Simulation summary

Formula & Space group & System & Method & Remark & Result \\
\hline
Si & Fd-3m & recoiling Si atom, bonded to 4 Si, 144-atom cell at 0 K, kicked along [1 0.28 0.54], 26° from pointing at a bonded neighbour, on a line that passes 1.0 Å from the Si atom 2.1 Å ahead, one trajectory after a recoil of 20.6 eV & r2SCAN molecular dynamics & - & distance of the struck atom from its site (at 3.82 fs) 0.45 Å; distance of the struck atom from its site (at 4.8 fs) 0.56 Å; distance of the struck atom from its site (at 8.02 fs) 0.89 Å; distance of the struck atom from its site (at 12.01 fs) 1.20 Å; distance of the struck atom from its site (at 16.74 fs) 1.48 Å; distance of the struck atom from its site (at 24.54 fs) 1.91 Å \\
SiGe & F-43m & recoiling Ge atom, bonded to 4 Si, 144-atom cell at 0 K, kicked about 3° off [-1-1-1], 3° from pointing at a bonded neighbour, on a line that passes 0.1 Å from the Si atom 2.4 Å ahead, one trajectory after a recoil of 11.9 eV & r2SCAN molecular dynamics & - & distance of the struck atom from its site (at 7.07 fs) 0.39 Å; distance of the struck atom from its site (at 9.2 fs) 0.50 Å; distance of the struck atom from its site (at 13.92 fs) 0.71 Å; distance of the struck atom from its site (at 19.23 fs) 0.89 Å; distance of the struck atom from its site (at 26.51 fs) 1.04 Å; distance of the struck atom from its site (at 40.28 fs) 1.21 Å \\
HfO2 & - & recoiling O atom, monoclinic baddeleyite structure, axes a < b < c, β = 99°, bonded to 3 Hf, 192-atom cell at 0 K, kicked about 3° off the line of one of its bonds, towards that neighbour, 3° from pointing at a bonded neighbour, 68° from the c axis, on a line that passes 0.1 Å from the Hf atom 2.0 Å ahead, one trajectory after a recoil of 35.7 eV & r2SCAN molecular dynamics & the pseudopotentials are a few % off in the closest collision & distance of the struck atom from its site (at 27.55 fs) 1.82 Å; distance of the struck atom from its site (at 42.14 fs) 2.32 Å; distance of the struck atom from its site (at 62.55 fs) 2.40 Å; distance of the struck atom from its site (at 94.24 fs) 1.89 Å; distance of the struck atom from its site (at 139.67 fs) 1.55 Å; distance of the struck atom from its site (at 210.29 fs) 1.47 Å \\
MgO & Fm-3m & recoiling O atom, bonded to 6 Mg, 184-atom cell at 0 K, kicked along [-0.24 -0.73 1], 37° from pointing at a bonded neighbour, on a line that passes 0.7 Å from the O atom 2.9 Å ahead, one trajectory after a recoil of 24.8 eV & r2SCAN molecular dynamics & - & distance of the struck atom from its site (at 2.6 fs) 0.45 Å; distance of the struck atom from its site (at 3.91 fs) 0.66 Å; distance of the struck atom from its site (at 5.92 fs) 0.97 Å; distance of the struck atom from its site (at 8.86 fs) 1.35 Å; distance of the struck atom from its site (at 12.38 fs) 1.72 Å; distance of the struck atom from its site (at 18.9 fs) 2.30 Å \\